Computed values

At the DFT (r2SCAN) level, BaLaZn2Si2 (#164) shows a resistivity times mean free path along worst axis of 84.8 ×10⁻¹⁶ Ω m².

At the DFT (r2SCAN) level, Sc2Hf2Al (Cmcm) shows a resistivity times mean free path along worst axis of 57.6 ×10⁻¹⁶ Ω m².

At the DFT (r2SCAN) level, La12Ni5Zn (#71) shows a resistivity times mean free path along worst axis of 32.9 ×10⁻¹⁶ Ω m².

According to DFT (r2SCAN), LaAuSi (#187) has a resistivity times mean free path along worst axis of 23.5 ×10⁻¹⁶ Ω m².

At the DFT (r2SCAN) level, Ba3TiIr2O9 (P63/mmc) shows a resistivity times mean free path along worst axis of 144 ×10⁻¹⁶ Ω m² and a spin polarisation of current of -100 %.

At the DFT (r2SCAN) level, W2Ru3Os3 (#6) shows a resistivity times mean free path along worst axis of 10.5 ×10⁻¹⁶ Ω m².

According to DFT (r2SCAN), BaMg2GaSi (#107) has a resistivity times mean free path along worst axis of 34.4 ×10⁻¹⁶ Ω m².

According to DFT (r2SCAN), In5Te (#65) has a resistivity times mean free path along worst axis of 19.8 ×10⁻¹⁶ Ω m².